At the r2SCAN meta-GGA level, the Mössbauer signal from 119Sn nuclei in IrLa₃Pd₂Sn₃ in P6̄2m shows an isomer shift (IS) at the Sn site relative to CaSnO₃ or SnO₂ of 1.76 mm/s, a quadrupole splitting (QS) at the Sn site of -0.73 mm/s, a V_zz(Sn) of 8.32 ×10²¹ V/m² and a tin electric field gradient (EFG) asymmetry parameter of 0.57.
According to r2SCAN meta-GGA, Y2Au2Zn3 in C2/m (remark: metallic, and in good metals electrons carry most of the heat) has a Pugh's ratio B/G of 2.80, a longitudinal speed of sound of 3.87 km/s, a shear-wave speed c_s of 1.90 km/s, an average acoustic velocity of 2.14 km/s, a θ_Debye of 236 K and a κ_ph,min of 0.59 W m-1 K-1.
According to r2SCAN shifted to the HSE06 gap, Br₄ClN₅Sr₁₀ in R3̄m has a direct-transition absorption onset at α = 1 × 10⁴ cm⁻¹ of 2.95 eV, a calculated absorption onset energy minus bandgap of 0.04 eV, a direct-transition absorption onset at α = 10 × 10⁴ cm⁻¹ of 3.65 eV, a coefficient of direct absorption for 589 nm light of 0.00 per μm and a theoretical maximum power conversion efficiency of a 0.5 μm thick solar cell from direct absorption of 5.0 %.
At the r2SCAN meta-GGA level, HfNi₃Pt₄ in I4/mmm shows a ΔH_f of -0.53 eV/atom.
At the r2SCAN meta-GGA level, KLaNaO₅Ta in P4/nmm shows a V_zz(Ta) of 24.0 ×10²¹ V/m², a tantalum electric field gradient (EFG) asymmetry parameter of 0.00, a Ta quadrupolar coupling magnitude of 1837 MHz and a highest ν_NQR(Ta) of 394 MHz.
According to r2SCAN meta-GGA, N₁₀Sc₅Zr₄ in C2/m has an elastic stiffness constant C11 of 396 GPa, an elastic stiffness constant C12 of 123 GPa, an elastic stiffness constant C13 of 101 GPa, an elastic stiffness constant C22 of 429 GPa, an elastic stiffness constant C23 of 127 GPa and an elastic stiffness constant C33 of 417 GPa.
At the r2SCAN meta-GGA level, CoTaV in Amm2 (remark: metallic, and in good metals electrons carry most of the heat) shows a Pugh's ratio B/G of 2.49, a longitudinal speed of sound of 5.24 km/s, a shear-wave speed c_s of 2.68 km/s, an average acoustic velocity of 3.00 km/s, a θ_Debye of 372 K and a κ_ph,min of 1.0 W m-1 K-1.
At the r2SCAN meta-GGA level, In₄La₂Mg₃ in Cmce shows a DOS at E_F of 0.53 per eV per atom.